Computed values

DFT-PBEsol predicts that an isolated iridium adatom on the (111) surface of platinum subjected to 3% tensile biaxial strain (remark: not checked against measurements; functionals disagree on its spin) has a lowest-barrier direction's hop activation energy of 0.668 eV and an adatom–surface atom exchange barrier, E_ex of 0.692 eV. DFT-PBEsol gives an isolated Pt atom on H–Si(111) with one H bonded to every outermost Si atom (remark: the same calculation in r2SCAN+rVV10 missed its lab check on barriers; it lies within the top layers, so is no ordinary adatom; the saddle lies beneath the surface) a lowest-barrier direction's hop activation energy of 0.283 eV. DFT-PBEsol gives C/Mo(211) (single adatom) (remark: the same calculation in r2SCAN+rVV10 missed its lab check on barriers) a lowest-barrier direction's hop activation energy of 1.077 eV and a second-lowest directional hopping barrier for surface diffusion of 1.144 eV. r2SCAN+rVV10 predicts that a single Ag adatom on Ag(110) (remark: this method missed its lab check on barriers) has a lowest-barrier direction's hop activation energy of 0.293 eV, a second-lowest directional hopping barrier for surface diffusion of 1.095 eV and an adatom–surface atom exchange barrier, E_ex of 0.295 eV.